Simulation summary

crystal, space group, case, method, remark, result
LiMgPdSn-type SnCoFeTi, -, -, LDA, doubtful: it includes the strain energy of another functional's geometry, energy of formation -0.39 eV/atom
IrPt3, Pm-3m, "(111) surface, 13.5 Å film", r2SCAN, doubtful, density of states within about 0.2 eV of the Fermi level 1.621 states/eV per atom